{"formula": "dissociative electron attachment to gas-phase CF3COF yielding F⁻ and CF2CFO", "case": "parent molecule: trifluoroacetyl fluoride", "xc": "B2GP-PLYP-D3(BJ)//ωB97X-D3(BJ)", "remark": "not checked against measurements", "thermodynamic threshold (T = 0 K) [eV]": 1.53}
{"formula": "TaCl2(NH2)⁻ + Cl dissociation channel of electron attachment to an isolated TaCl3(NH2) molecule", "xc": "CCSD(T)//ωB97X-D3(BJ)", "remark": "not checked against measurements; a ground state's spin is unsure", "thermodynamic threshold (T = 0 K) [eV]": 3.38}
{"formula": "the gas-phase ion-pair formation e⁻ + C6H5I → C6H4I⁺ (SMILES Ic1[c]cccc1) + H⁻ + e⁻", "case": "parent molecule: iodobenzene", "xc": "B2GP-PLYP-D3(BJ)//ωB97X-D3(BJ)", "remark": "not checked against measurements", "thermodynamic threshold (T = 0 K) [eV]": 12.53}
{"formula": "electron-impact fragmentation of Co(CO)(NO) gas into the positive ion Co(CO)⁺ and the negative ion NO⁻", "xc": "PBE0-D3(BJ)//ωB97X-D3(BJ)", "remark": "not checked against measurements", "thermodynamic threshold (T = 0 K) [eV]": 8.76}
{"formula": "electron-impact fragmentation of SnCl(OH)2 gas into the positive ion SnCl(OH)⁺ and the negative ion OH⁻", "xc": "ωB97M-V//ωB97X-D3(BJ)", "remark": "not checked against measurements", "thermodynamic threshold (T = 0 K) [eV]": 9.82}
{"formula": "gas-phase dissociative electron attachment e⁻ + Te(NH2)(NEtMe) → Te(NH2) + NEtMe⁻", "xc": "B2GP-PLYP-D3(BJ)//ωB97X-D3(BJ)", "remark": "not checked against measurements", "thermodynamic threshold (T = 0 K) [eV]": 1.28}
{"formula": "the gas-phase ion-pair formation e⁻ + Al(NH2)3 → Al(NH2)2⁺ + NH2⁻ + e⁻", "xc": "CCSD(T)//ωB97X-D3(BJ)", "remark": "not checked against measurements", "thermodynamic threshold (T = 0 K) [eV]": 10.53}
{"formula": "PtCl(g) + e⁻ → Pt⁻(g) + Cl(g)", "xc": "ωB97M-V//ωB97X-D3(BJ)", "remark": "not checked against measurements; unsure, as CCSD(T) disagrees", "thermodynamic threshold (T = 0 K) [eV]": 1.67}
{"formula": "electron-induced heterolytic cleavage ZrF3(OH) → ZrF2(OH)⁺ + F⁻ in the gas phase", "xc": "r²SCAN-D4//ωB97X-D3(BJ)", "remark": "not checked against measurements", "thermodynamic threshold (T = 0 K) [eV]": 10.70}
{"formula": "NiBr(g) + e⁻ → Ni⁻(g) + Br(g)", "xc": "B2GP-PLYP-D3(BJ)//ωB97X-D3(BJ)", "remark": "not checked against measurements; includes a large, rough spin-orbit shift", "thermodynamic threshold (T = 0 K) [eV]": 2.38}
{"formula": "dissociative electron attachment to gas-phase TaHCl4 yielding Cl⁻ and TaHCl3", "xc": "r²SCAN-D4//ωB97X-D3(BJ)", "remark": "not checked against measurements", "thermodynamic threshold (T = 0 K) [eV]": 0.55}
{"formula": "SiClBr2⁺ formation from gas-phase SiCl2Br2 (e⁻ + SiCl2Br2 → SiClBr2⁺ + Cl + 2e⁻)", "xc": "PBE0-D3(BJ)//ωB97X-D3(BJ)", "remark": "not checked against measurements", "thermodynamic threshold (T = 0 K) [eV]": 12.20}